Simulation summary

WMoRu2 in Pmmm | PET-OMat-S (machine-learned potential) | volume: 14.9 A^3/atom
LaRh₂Li₄ in I4/mmm | r2SCAN+SOC | volume: 16.1 A^3/atom
Zr₂NTe in P6₃/mmc | TM | electronic density of states near the Fermi level (within about 0.2 eV): 0.409 states/eV per atom
K2AlTlTe4 in I-42m | BEEF-vdW | formation enthalpy: -0.66 eV per atom
ScGa₂Al₂N₅ in R3m, +1% (0001) biaxial strain | TASK | calculated band-gap energy: 3.72 eV
Ba₂LiAuO₄ in P4/mmm | SevenNet-l3i5 (machine-learned potential) | formation enthalpy: -1.79 eV per atom
HgIn₄As₄S in R3m | SevenNet-0+D3(BJ) (machine-learned potential) | formation enthalpy: -0.19 eV per atom
Ag₂Al₂STe₂Se in C2 | r²SCAN (remark: doubtful) | directionally averaged hole effective mass (harmonic mean): 1.093 m₀
SrCaNCl in P6̄m2 | GW (G0W0@r2SCAN) | calculated band-gap energy: 3.64 eV
HfZrTiN₃ in P3̄m1 | PET-OMAD-S (machine-learned potential) | elastic stiffness c44: 185.6 GPa | isotropic Poisson ratio (VRH): 0.261 | aggregate compressional wave velocity VP: 6.942 km/s | transverse elastic wave velocity in the polycrystal: 3.947 km/s | Debye temperature from elastic constants: 590.2 K
Hf₃SnS₈ in P2 | r²SCAN | formation enthalpy: -1.37 eV per atom
ordered CdSe₀.₅Te₀.₅ in I4̄2d, P = 1.5 GPa | RS-DDH | calculated minimum direct band gap: 1.510 eV
HfFeIrIn in F-43m | HSE (remark: without LO-TO splitting) | highest Γ-point phonon frequency: 231 1/cm
CaZnCl₄ in I4₁/a | r²SCAN | effective mass of electrons: 0.44 m₀
InAlO₃ in R3c | r²SCAN (remark: without LO-TO splitting) | highest Γ-point phonon frequency: 698 1/cm
antiperovskite Sr₃SnO in Pm3̄m | DFT-LDA | volume: 25.5 A^3/atom
In3AlSb2As2 in R3m, +2.4% biaxial strain in the (0001) plane, other dimensions held | HSE | calculated band-gap energy: 0.00 eV
KMnF₂Cl₂ in P4/mmm | r2SCAN-L | total magnetic moment per atom: 0.67 μB per atom
ScZnAlO₄ in R3m | r2SCAN+rVV10 (remark: doubtful: it includes the strain energy of another functional's geometry) | formation enthalpy: -3.07 eV per atom
1T-SiTe₂, -2% strain applied along the [112̄0] axis | optB88-vdW | volume: 29.2 A^3/atom
AgZn2GaSe4 in I-42m, -2.4% uniaxial strain along [110] | HSE | volume: 23.9 A^3/atom
Ga₂AlP₂As in Cm | DD-PBE0 | calculated band-gap energy: 1.98 eV
PdCd₂ in P3̄m1 | SevenNet-0 (machine-learned potential) | elastic stiffness c44: 18.58 GPa | isotropic Poisson ratio (VRH): 0.404 | aggregate compressional wave velocity VP: 3.341 km/s | transverse elastic wave velocity in the polycrystal: 1.343 km/s | Debye temperature from elastic constants: 168.5 K
Ba₂TiPdO₆ in Fm3̄m | GGA-PBEsol (remark: doubtful) | effective mass of electrons: 0.36 m₀